DFT results

We ran LAK on r²SCAN geometries on an O atom (bonded to 1 In, 1 Ga and 1 Zn; 3.89 Å from the defect) at interstitial H (charge -1; as a hydroxyl; nearest metals Zn at 2.4 Å, Zn at 2.5 Å, Zn at 2.6 Å, In at 3.3 Å and Ga at 3.4 Å) in underdense amorphous InGaZnO<sub>4</sub> of density 5.53 g/cm³ (remark: such values missed their lab check; a learned potential made the glass; it may ionize in a larger cell; metals trap two of the electrons, and in HSE06 such forms are almost never as stable as charge +1; includes a lasting rearrangement of the glass; the sign means little, as η is near 1) and found that its ¹⁷O quadrupolar coupling constant C_Q is -4.91 MHz.